crystal & space group & method & refractive index at long wavelengths & electronic permittivity & refractive index at 589 nm & birefringence at long wavelengths & birefringence at 589 nm & onset of direct absorption at 1 per μm [eV] \\
\hline
K$_{2}$TiPoS$_{2}$ & Cmcm & r²SCAN+rVV10 shifted to the HSE06 gap & 2.60 & 6.75 & 3.36 & 0.417 & 1.920 & 1.78 \\